Within r2SCAN meta-GGA, a Zn atom (bonded to 5 O; 2.66 Å from the defect) at interstitial H (charge +1; as a hydroxyl; nearest metals Zn at 2.3 Å, Ga at 2.4 Å, Zn at 2.4 Å, In at 2.6 Å and Zn at 2.7 Å) in a-InGaZnO4 (cooling rate 3 K/ps) (remark: not checked against measurements; a learned potential made the glass; without the cell's charged background, about 0.2 eV higher per unit of positive charge; with the core hole its sign may differ) is found to have an initial-state contribution to the Zn 1s binding energy shift from the average over Zn atoms in the defect-free film of -0.41 eV and an initial-state Zn 1s core-level shift (CLS) from the same atom's binding energy in the pristine structure of 0.05 eV.

Within PBEsol on rescaled r2SCAN geometries, a freestanding 0.67-nm-thick (010)-oriented thin film of NiSi [No. 62] (4 layers of atoms, upper face decorated with ordered hydrogen adatoms (3.5 nm⁻²), J ∥ [001], T = 300 K) (remark: not checked against measurements) is found to have a Sharvin conductance per width GSh/W at a Fermi-level offset of -0.2 eV of 3.14 G₀/nm, a Sharvin conductance per width GSh/W at a Fermi-level offset of -0.1 eV of 2.79 G₀/nm, a Sharvin conductance per width GSh/W at a Fermi-level offset of +0.1 eV of 2.55 G₀/nm and a Sharvin conductance per width GSh/W at a Fermi-level offset of +0.2 eV of 3.62 G₀/nm.